Calculated properties

rev-vdW-DF2 gives an ordered monolayer of the thiol C6H5F9S (R-SH → RS* + ½ H2, R = 1H,1H,2H,2H-perfluorohexyl) on pristine W(110) (coverage 3.54 molecules nm⁻², 1 per surface cell) (remark: this kind of calculation missed its lab check) a monolayer thickness (top atom of the uncoated surface to top atom of the molecules, excluding H) of 9.7 Å. rev-vdW-DF2 predicts that an ordered monolayer of the phosphonic acid C8H19O3P (R-PO(OH)2 → RPO3H* + ½ H2, R = octyl) on pristine Au(111) (coverage 4.58 molecules nm⁻², 1 per surface cell) (remark: this kind of calculation missed its lab check; without the herringbone reconstruction) has a monolayer thickness (top atom of the uncoated surface to top atom of the molecules, excluding H) of 11.3 Å. rev-vdW-DF2 predicts that an ordered monolayer of the phosphonic acid C18H39O3P (R-PO(OH)2 → RPO3H* + H*, R = octadecyl, H* on a surface anion) on (001) face of bare monoclinic WO3 (coverage 1.84 molecules nm⁻², 1 per surface cell) (remark: this kind of calculation missed its lab check; protons moved, so the layer isn't quite the equation's product) has a monolayer thickness (top atom of the uncoated surface to top atom of the molecules, excluding H) of 9.3 Å. rev-vdW-DF2 predicts that an ordered monolayer of the sulfonic acid C18H38O3S (R-SO3H → RSO3* + ½ H2, R = octadecyl) on bare Ru(0001) (3.17 molecules per nm², 1 per cell) (remark: this kind of calculation missed its lab check) has a monolayer thickness (top atom of the uncoated surface to top atom of the molecules, excluding H) of 15.9 Å. rev-vdW-DF2 gives an ordered monolayer of the phosphonic acid C11H25O3P (R-PO(OH)2 → RPO3H* + ½ H2, R = undecyl) on bare Mo(110) (4.09 molecules per nm², 2 per cell) (remark: this kind of calculation missed its lab check) a monolayer thickness (top atom of the uncoated surface to top atom of the molecules, excluding H) of 13.6 Å. rev-vdW-DF2 predicts that an ordered monolayer of the phosphonic acid C6H7O3P (R-PO(OH)2 → RPO3H* + ½ H2, R = phenyl) on uncoated TiN(100) substrate (coverage 3.74 molecules nm⁻², 1 per surface cell) (remark: this kind of calculation missed its lab check) has a monolayer thickness (top atom of the uncoated surface to top atom of the molecules, excluding H) of 6.6 Å. rev-vdW-DF2 predicts that an ordered monolayer of the thiol C10H5F17S (R-SH → RS* + ½ H2, R = 1H,1H,2H,2H-perfluorodecyl) on pristine Ag(111) (coverage 2.78 molecules nm⁻², 1 per surface cell) (remark: this kind of calculation missed its lab check; without the metal adatoms that real thiolates bind) has a monolayer thickness (top atom of the uncoated surface to top atom of the molecules, excluding H) of 11.3 Å. rev-vdW-DF2 gives an ordered monolayer of the carboxylic acid C12H24O3 (R-COOH → RCOO* + H*, R = 11-hydroxyundecyl, H* on a surface anion) on (-111) face of bare monoclinic HfO2 (coverage 4.58 molecules nm⁻², 2 per surface cell) (remark: this kind of calculation missed its lab check) a monolayer thickness (top atom of the uncoated surface to top atom of the molecules, excluding H) of 13.0 Å. rev-vdW-DF2 gives an ordered monolayer of the thiol C10H5F17S (R-SH → RS* + H*, R = 1H,1H,2H,2H-perfluorodecyl, H* on a surface anion) on (-111) face of bare monoclinic ZrO2 (coverage 2.25 molecules nm⁻², 1 per surface cell) (remark: this kind of calculation missed its lab check) a monolayer thickness (top atom of the uncoated surface to top atom of the molecules, excluding H) of 9.3 Å. rev-vdW-DF2 gives an ordered monolayer of the carboxylic acid C13H26O2 (R-COOH → RCOO* + H*, R = dodecyl, H* on a surface anion) on uncoated Cu2O(111) substrate (coverage 3.23 molecules nm⁻², 1 per surface cell) (remark: this kind of calculation missed its lab check; a non-stoichiometric surface may be more stable; protons moved, so the layer isn't quite the equation's product; includes a rearrangement of the surface) a monolayer thickness (top atom of the uncoated surface to top atom of the molecules, excluding H) of 11.8 Å. rev-vdW-DF2 gives an ordered monolayer of the alkyne C10H18 (R-C≡CH → RCC* + ½ H2, R = octyl) on pristine Co(0001) (coverage 5.44 molecules nm⁻², 2 per surface cell) (remark: this kind of calculation missed its lab check) a monolayer thickness (top atom of the uncoated surface to top atom of the molecules, excluding H) of 11.0 Å. rev-vdW-DF2 predicts that an ordered monolayer of the thiol C12H10S (R-SH → RS* + H*, R = biphenyl-4-yl, H* on a surface anion) on clean TiO2 anatase (101) (coverage 3.45 molecules nm⁻², 2 per surface cell) (remark: this kind of calculation missed its lab check; protons moved, so the layer isn't quite the equation's product) has a monolayer thickness (top atom of the uncoated surface to top atom of the molecules, excluding H) of 8.1 Å. rev-vdW-DF2 predicts that an ordered monolayer of the thiol C12H26S (R-SH → RS* + H*, R = dodecyl, H* on a surface anion) on uncoated AlN(10-10) substrate (coverage 3.24 molecules nm⁻², 1 per surface cell) (remark: this kind of calculation missed its lab check) has a monolayer thickness (top atom of the uncoated surface to top atom of the molecules, excluding H) of 11.5 Å. rev-vdW-DF2 predicts that an ordered monolayer of the thiol C8H18S (R-SH → RS* + ½ H2, R = octyl) on pristine Cu(100) (coverage 3.94 molecules nm⁻², 1 per surface cell) (remark: this kind of calculation missed its lab check; without the metal adatoms that real thiolates bind) has a monolayer thickness (top atom of the uncoated surface to top atom of the molecules, excluding H) of 8.8 Å. rev-vdW-DF2 gives an ordered monolayer of the phosphonic acid C11H23O3P (R-PO(OH)2 → RPO3H* + H*, R = undec-10-enyl, H* on a surface anion) on pristine α-Al2O3(0001) (coverage 2.56 molecules nm⁻², 1 per surface cell) (remark: this kind of calculation missed its lab check; protons moved, so the layer isn't quite the equation's product; includes a rearrangement of the surface) a monolayer thickness (top atom of the uncoated surface to top atom of the molecules, excluding H) of 9.8 Å. rev-vdW-DF2 gives an ordered monolayer of the thiol C6H6S (R-SH → RS* + ½ H2, R = phenyl) on pristine Pt(111) (coverage 4.28 molecules nm⁻², 2 per surface cell) (remark: this kind of calculation missed its lab check) a monolayer thickness (top atom of the uncoated surface to top atom of the molecules, excluding H) of 5.6 Å.